Calculated properties

| Formula | Case | Theory | Remark | E_rel with respect to F_ads [eV] |
|---|---|---|---|---|
| interstitial F atom in the subsurface layers of the Al/Co-terminated CoAl(110) slab | the most weakly bound atom of an adsorbed layer of 10.3 F atoms/nm² (7 per cell), with the others left on the surface, most stable site 2.15 to 4.3 Å deep | RPBE on rescaled rev-vdW-DF2 geometries | the same calculation in rev-vdW-DF2 missed its lab check on pure metals; reference state: magnetic, but relaxed without spin; reference state: metastable, as a structure with another adatom moved lies lower | 3.98 |
| F absorbed interstitially below the ferromagnetic Co(0001) surface | the most weakly bound atom of an adsorbed layer of 10.5 F atoms/nm² (5 per cell), with the others left on the surface, most stable site 2.15 to 4.3 Å deep | BEEF-vdW on rescaled rev-vdW-DF2 geometries | the same calculation in rev-vdW-DF2 missed its lab check on pure metals; metastable, as a structure with a displaced host atom lies lower; reference state: metastable, as a structure with another adatom moved lies lower | 3.98 |
| F in a subsurface interstitial site below the mixed Si–Ti terminated (131) face of C54-phase TiSi₂ | axes a < b < c, the most weakly bound atom of an adsorbed layer of 9.5 F atoms/nm² (7 per cell), with the others left on the surface, most stable site up to 2.15 Å deep | rev-vdW-DF2 | this method missed its lab check on pure metals; metastable, as a structure with a displaced host atom lies over 1 eV lower; reference state: metastable, as a structure with a displaced host atom lies lower | 3.06 |